DFT results

| Crystal | System | Functional | Remark | Mg 2p3/2 BE shift from the substrate signal [eV] |
|---|---|---|---|---|
| clean (100)-oriented MgO surface | surface Mg atom (bonded to 5 O, and to Cl of the adsorbate; 0.1 Å above the adsorbate-free surface's top heavy atom; one of 3 alike) beside intact adsorbed BCl3, adsorbed at an areal density of 0.71/nm² | PBEsol ΔSCF on r2SCAN+rVV10 geometries | its lab check passed, but had no case like this; a bond of the surface opens | 0.91 |